DFT results

formula	case	functional	remark	result
amorphous MgSiO3	one Ne atom, at one cell's lowest site, centred 2.51 Å from the nearest atom of the undisturbed glass, closest contact Ne to O 2.68 Å, at rest	r²SCAN+rVV10	a learned potential made the glass	maximum guest harmonic frequency in the frozen-host approximation 160 cm^-1; 2nd highest harmonic frequency of the guest (host atoms fixed) 110 cm^-1; 3rd highest harmonic frequency of the guest (host atoms fixed) 60 cm^-1
GeSe2 glass	one CH4 molecule, at one cell's bottleneck, centred 2.5 Å from the nearest atom of the undisturbed glass, closest contact H to Se 2.51 Å, at the transition state	r²SCAN+rVV10	a learned potential made the glass	maximum guest harmonic frequency in the frozen-host approximation 3170 cm^-1; 2nd highest harmonic frequency of the guest (host atoms fixed) 3150 cm^-1; 3rd highest harmonic frequency of the guest (host atoms fixed) 3130 cm^-1; 4th highest guest harmonic frequency in the frozen-host approximation 3010 cm^-1; 5th highest guest harmonic frequency in the frozen-host approximation 1530 cm^-1; 6th highest guest harmonic frequency in the frozen-host approximation 1530 cm^-1
ZrSiO4 glass	one Ne atom, at one cell's lowest site, centred 2.81 Å from the nearest atom of the undisturbed glass, closest contact Ne to O 2.83 Å, at rest	r²SCAN+rVV10	a learned potential made the glass	maximum guest harmonic frequency in the frozen-host approximation 110 cm^-1; 2nd highest harmonic frequency of the guest (host atoms fixed) 60 cm^-1; 3rd highest harmonic frequency of the guest (host atoms fixed) 40 cm^-1
Si30B8O72 model of borosilicate glass with four B for every 15 Si	one H2O molecule, at one cell's lowest site, centred 2.54 Å from the nearest atom of the undisturbed glass, closest contact H to O 2.02 Å, at rest	r²SCAN+rVV10	the glass is a bond-switching model	7th highest guest harmonic frequency in the frozen-host approximation 170 cm^-1; 8th highest guest harmonic frequency in the frozen-host approximation 140 cm^-1; 9th highest guest harmonic frequency in the frozen-host approximation 120 cm^-1
TiSi2O6 glass	one HCl molecule, at one cell's lowest site, centred 2.46 Å from the nearest atom of the undisturbed glass, closest contact H to O 1.63 Å, at rest	r²SCAN+rVV10	a learned potential made the glass; for the intact gas, which may also react with the glass	maximum guest harmonic frequency in the frozen-host approximation 2270 cm^-1; 2nd highest harmonic frequency of the guest (host atoms fixed) 730 cm^-1; 3rd highest harmonic frequency of the guest (host atoms fixed) 620 cm^-1; 4th highest guest harmonic frequency in the frozen-host approximation 210 cm^-1; 5th highest guest harmonic frequency in the frozen-host approximation 160 cm^-1; 6th highest guest harmonic frequency in the frozen-host approximation 90 cm^-1